Calculated properties

1. glassy Zr$_2$Al$_2$O$_7$, reaction Zr-O + NH3 → Zr-NH2 + H-O of one molecule with one Zr-O bond, at one 2.17 Å bond picked for a low transition state, with the attacked Zr bonded to 7 O, and the leaving O to 1 Al and 2 Zr at angles of 99° and 138° to the bond, with the molecule beside it, before it reacts: r²SCAN+rVV10 (remark: a learned potential made the glass) Bader atomic charge Q of the attacked zirconium centre 2.67 e, Bader charge of the leaving oxygen -1.42 e, QTAIM charge of the molecule's N atom -1.31 e, partial charge (Bader) on the transferred H 0.42 e